Calculated properties

DFT-PBEsol predicts that a (001) slab of W3Mo2 (C2/m) (10.0 Å film) has a work function of 3.94 eV.

DFT-PBE gives a (110) slab of TaV4 (C2/m) (4.1 Å film) a work function of 4.17 eV.

DFT-r2SCAN predicts that a (11-20) slab of In2PAs (R-3m) (5.9 Å film) has a work function of 4.69 eV.

DFT (LDA) gives a (001) slab of MnS2 (manganese disulphide) (Pa-3) (5.5 Å film) (remark: doubtful) a work function of 4.94 eV.

DFT (LDA) gives a two-dimensional structure of PdNb2S6 (remark: doubtful) a work function of 5.91 eV.

DFT-PBE predicts that a (10-10) slab of NiAs-type chromium monoantimonide (7.0 Å film) has a work function of 4.82 eV.

DFT-r2SCAN gives the (111) surface of Au3Cu (Pm-3m) (9.2 Å film) (remark: doubtful) a work function of 5.05 eV.

DFT-PBE gives a (001) slab of HfP (hafnium monophosphide) (Fm-3m) (15.7 Å film) a work function of 3.72 eV.

revPBE gives a (11-20) slab of TiV3Al2C2 (P3m1) (5.8 Å film) a work function of 3.26 eV.

DFT-r2SCAN gives a (100) slab of Sc2In2AlN5 (C2/m) (4.6 Å film) a work function of 5.05 eV.

DFT-PBE predicts that a (100) slab of W2Mo (C2/m) (19.1 Å film) has a work function of 4.02 eV.

DFT-PBEsol gives a (11-20) slab of RuIrSi4 (R-3m) (3.8 Å film) a work function of 4.81 eV.

DFT-PBE predicts that the (0001) surface of hcp Tb (P63/mmc) (5.8 Å film) (remark: not the ground state) has a work function of 3.31 eV. As measured, Tb (P63/mmc) has a work function of 3 eV (photoemission).

DFT-PBEsol gives a (100)-oriented film of NaAlSi (about 8 Å thick, with Sn for the outermost Al) a work function of 3.65 eV.

r2SCAN+D3(BJ) gives a two-dimensional structure of HfSnSe2Te2 (Pm) (2 layers) (remark: doubtful) a work function of 5.52 eV.

PW91 gives a (010)-oriented film of HfNi (about 15 Å thick, with Ti for the outermost Hf) a work function of 4.02 eV.